Calculated properties

| Compound | Symmetry | System | Functional | Remark | Mean density of states in a window of roughly ±0.2 eV centred on E$_{F}$ [states/eV per atom] |
|---|---|---|---|---|---|
| MoFe2Pt3 | P4/mmm | (110) surface, 3.8 Å film | LDA | doubtful | 1.041 |
| Sn2Se3 | R-3c | - | HSE06 | - | 0.407 |